[PBE] MgFeCo (Imma): ρ = 5.64 g/cm^3, formation energy with respect to competing phases = 69 meV per atom, cohesion energy = 3.79 eV per atom, density of states at the Fermi level = 0.96 per eV per atom
[r2SCAN] orthorhombic ClK3O (Cmcm): ρ = 2.13 g/cm^3, cohesion energy = 2.91 eV per atom
[PBE] tetragonal AlNi3Zn2 (P4/mmm): ρ = 7.63 g/cm^3, cohesion energy = 3.70 eV per atom, density of states at the Fermi level = 0.46 per eV per atom
[r²SCAN+rVV10] Sr3Al2As3P (C2): ρ = 4.04 g/cm^3, formation energy with respect to competing phases = -7 meV per atom, cohesion energy = 4.08 eV per atom
[r2SCAN] tetragonal IrMn5Sn2 (P4/mmm): ρ = 8.94 g/cm^3, formation energy with respect to competing phases = 31 meV per atom, cohesion energy = 3.90 eV per atom, density of states at the Fermi level = 0.34 per eV per atom
[r2SCAN] cubic Ba2CoO6W (Fm-3m): ρ = 7.66 g/cm^3, cohesion energy = 6.00 eV per atom
[PBE] Ag2V4O11 (C2/m): ρ = 3.31 g/cm^3, formation energy with respect to competing phases = 17 meV per atom, cohesion energy = 5.52 eV per atom
[r2SCAN] cubic GaPd2Zr (Fm-3m): ρ = 9.42 g/cm^3, cohesion energy = 4.93 eV per atom, density of states at the Fermi level = 0.65 per eV per atom
[r2SCAN] tetragonal CuFe2InSe4 (I-42m): ρ = 5.36 g/cm^3, formation energy with respect to competing phases = 55 meV per atom, cohesion energy = 3.65 eV per atom
[r²SCAN+rVV10] MnCl3 (C2/m): ρ = 2.91 g/cm^3, formation energy with respect to competing phases = -55 meV per atom, cohesion energy = 3.26 eV per atom
[PBE] cubic Li2MgPd (Fm-3m): ρ = 3.87 g/cm^3, formation energy with respect to competing phases = 57 meV per atom, cohesion energy = 2.44 eV per atom, density of states at the Fermi level = 0.37 per eV per atom
[r²SCAN+D4] rhombohedral LaLi6Sb3 (R-3m): ρ = 4.37 g/cm^3, formation energy with respect to competing phases = 0 meV per atom
[r2SCAN] orthorhombic BrFPb (Pnma): ρ = 7.16 g/cm^3, cohesion energy = 3.51 eV per atom
[r2SCAN] tetragonal Co2Ga5Y (P4/mmm): ρ = 7.48 g/cm^3, formation energy with respect to competing phases = 104 meV per atom, cohesion energy = 3.79 eV per atom, density of states at the Fermi level = 0.38 per eV per atom
[r²SCAN+rVV10] triclinic AsCl8H (P-1): ρ = 2.26 g/cm^3, cohesion energy = 2.13 eV per atom
[r²SCAN+rVV10] monoclinic HKO6Os2 (Cc): ρ = 6.39 g/cm^3, formation energy with respect to competing phases = 37 meV per atom, cohesion energy = 5.03 eV per atom